{"compound": "Al₂PSb", "space_group": "Pmc2₁, orthorhombic", "system": "+2.4% [001] uniaxial strain", "method": "DFT-LDA", "energy relative to the unstrained cell [meV/atom]": 5.408, "uniaxial stress, positive in tension [GPa]": 3.011}
{"compound": "NbW", "space_group": "Fd-3m, cubic", "method": "r2SCAN meta-GGA", "volume [Å³ per atom]": 16.7}